Simulation summary

- wurtzite AlN (P63mc), Zr on Al's site next to Zr on Al's site, charge +1, spin 1/2, about Cs symmetry, nucleus: Al with 4 N at 1.86 to 1.90 Å, 3.15 Å from the atom with the most spin, mean of 2 alike: DD-PBE0 on HSE06 geometries (remark: the isotropic part lacks core polarization) ²⁷Al Fermi contact coupling A$_{iso}$ 13.4 MHz, ²⁷Al anisotropic hyperfine constant b (A∥ = a + 2b) 0.77 MHz